Simulation summary

crystal, symmetry, case, method, remark, result
Ti2MnIr2PdAl2, P-4m2, +0.8% (001) biaxial strain, r2SCAN, doubtful, energy relative to the unstrained cell 1.118 meV/atom
C6H3Cl3, C2/c, -0.8% biaxial strain in the (001) plane, PET-OMat-S+D3(BJ) (machine-learned potential), -, "energy relative to the unstrained cell 0.136 meV/atom; mean in-plane stress, positive in tension -0.175 GPa"
Ni2Ag2In5Bi, P3m1, +1.5% (0001) biaxial strain, r2SCAN, -, "energy relative to the unstrained cell 3.510 meV/atom; mean in-plane stress, positive in tension 1.531 GPa"
Cd5SSeTe3, Cm, +4.5% (001) biaxial strain, PET-OMat-S (machine-learned potential), -, "energy relative to the unstrained cell 16.23 meV/atom; mean in-plane stress, positive in tension 1.756 GPa"
wurtzite aluminum phosphide, P63mc, "-2.25% biaxial strain parallel to (0001), zero out-of-plane strain", CHGNet 0.3.0 (machine-learned potential), -, "energy relative to the unstrained cell 9.338 meV/atom; mean in-plane stress, positive in tension -3.716 GPa"
UCo2Ge2, I4/mmm, +0.8% biaxial strain in the (001) plane, r2SCAN, doubtful, "energy relative to the unstrained cell 1.119 meV/atom; mean in-plane stress, positive in tension 1.124 GPa"
FeBi2F8, C2/m, +0.5% (001) biaxial strain, PET-OMat-S (machine-learned potential), -, "energy relative to the unstrained cell 0.263 meV/atom; mean in-plane stress, positive in tension 0.553 GPa"
W3Mo3Pt2, P-4m2, "+2.4% biaxial strain parallel to (001), zero out-of-plane strain", EAM (force field), -, "energy relative to the unstrained cell 19.56 meV/atom; mean in-plane stress, positive in tension 7.551 GPa"
ZrTi7N4, Amm2, +2.4% axial strain along [100] at fixed cross-section, GFN1-xTB (tight binding), -, "energy relative to the unstrained cell 7.443 meV/atom; uniaxial stress, positive in tension 6.471 GPa"
Sr4NbSb3O14, Cm, +1% (001) biaxial strain, SevenNet-l3i5 (machine-learned potential), -, "energy relative to the unstrained cell 2.165 meV/atom; mean in-plane stress, positive in tension 2.347 GPa"
ditungsten boride (W2B), I4/mcm, -2.25% [001] uniaxial strain, MACE-MPA-0 (machine-learned potential), -, "energy relative to the unstrained cell 6.856 meV/atom; uniaxial stress, positive in tension -8.078 GPa"
MgLa3Ce3Sn, P-4m2, +2% biaxial strain in the (110) plane, SevenNet-l3i5 (machine-learned potential), -, "energy relative to the unstrained cell 3.846 meV/atom; mean in-plane stress, positive in tension 0.994 GPa"
NiAu8, I4/mmm, -1% [100] uniaxial strain, PET-OMat-S (machine-learned potential), -, "energy relative to the unstrained cell 0.143 meV/atom; uniaxial stress, positive in tension -0.278 GPa"
SnGeSe2, R-3m, +1% [11-20] uniaxial strain, r2SCAN, -, "energy relative to the unstrained cell 0.530 meV/atom; uniaxial stress, positive in tension 0.746 GPa"
Pb6STe5, C2/m, "+2% biaxial strain parallel to (010), zero out-of-plane strain", GFN1-xTB (tight binding), -, "energy relative to the unstrained cell 15.11 meV/atom; mean in-plane stress, positive in tension 4.051 GPa"
Mo2ReS4Se2, Cm, -1.5% (001) biaxial strain, r2SCAN+D3(BJ), -, "energy relative to the unstrained cell 2.408 meV/atom; mean in-plane stress, positive in tension -1.317 GPa"